Formula & Space group & Theory & Result \\
\hline
stannite-type CuZn$_2$InSe$_4$ & - & HSE06 & calculated direct band gap 1.44 eV; calculated E$_g$ (with SOC) 1.34 eV \\
calcium molybdenum fluoride (CaMoF$_6$) & R-3, No. 148 & r²SCAN+U & calculated direct band gap 2.02 eV \\